Computed values

the reaction Ru(cyclo[C(CH2CH2)CHCHCHCH])(EtCp)* → Ru(EtCp)* + cyclo[C(CH2CH2)CHCHCHCH]* on Al/Ru-terminated RuAl(110) was studied in harmonic transition-state theory on rev-vdW-DF2 (remark: this method missed its lab check on barriers; an adsorbate's ring lies on the surface, and has nearly left its metal), where its log10 kf(200 °C) in s⁻¹ equals 6.7, its log10 kf(300 °C) in s⁻¹ equals 7.9 and its log10 kf(400 °C) in s⁻¹ equals 8.7.

Within harmonic transition-state theory on RPBE//rev-vdW-DF2, the dissociation of adsorbed CH3CH2OH to adsorbed CH2CH2OH and H on Ru(0001) with 2.5 preadsorbed acetylacetonate ligands per nm² (1.59 nm² cell, acac: acetylacetonate) (remark: the reactant is unbound in this method, so this means little) is found to have a log10 kf(200 °C) in s⁻¹ of 3.6, a log10 kf(300 °C) in s⁻¹ of 5.2 and a log10 kf(400 °C) in s⁻¹ of 6.2.

the dissociation of adsorbed CH3O into adsorbed CH3 and O on Si/Ti-terminated C54 TiSi2(131) (a < b < c setting) was studied in harmonic transition-state theory on r²SCAN+rVV10//rev-vdW-DF2 (remark: the same calculation in rev-vdW-DF2 missed its lab check on barriers), where its log10 kf(200 °C) in s⁻¹ equals -2.4, its log10 kf(300 °C) in s⁻¹ equals 0.1, its log10 kf(400 °C) in s⁻¹ equals 1.9 and its log10 of the reverse rate constant in s⁻¹ at 300 °C, per site at unit coverages equals -10.5.

Within harmonic transition-state theory on RPBE//rev-vdW-DF2, H loss from CH3CH2CHC* to give CH3CHCHC* and H* on the Si-terminated (10-11) facet of hexagonal-phase MoSi2 is found to have a log10 kf(200 °C) in s⁻¹ of -1.6, a log10 kf(300 °C) in s⁻¹ of 0.9, a log10 kf(400 °C) in s⁻¹ of 2.7 and a log10 of the reverse rate constant in s⁻¹ at 300 °C, per site at unit coverages of 3.7.